## 2H-WSe2, pair made of a Cl dopant on a Se site and a Mo dopant on a W site (ClSe–MoW), 2H polytype, at the measured lattice, charge +1, atom: Cl with 1 Mo at 2.47 Å and 2 W at 2.47 Å, part of the defect
PBEsol ΔSCF on r²SCAN geometries results
remark: such values missed their lab check, which had only other elements
Cl 2p core-level binding energy shift relative to substitutional Cl on the Se site in charge state +1: -0.11 eV

## 4H-SiC, pair made of an Al dopant on a Si site and a Cl dopant on a C site (AlSi–ClC), 4H polytype, charge +2, on the Si site with 4 C at 1.88 to 1.89 Å and the C site with 4 Si at 1.89 Å, atom: Cl with 3 Si at 2.27 Å and 1 Al at 2.38 Å, part of the defect
PBEsol ΔSCF on r²SCAN geometries results
remark: such values missed their lab check, which had only other elements
Cl 2p core-level binding energy shift relative to substitutional Cl on the C site in charge state +3: -0.38 eV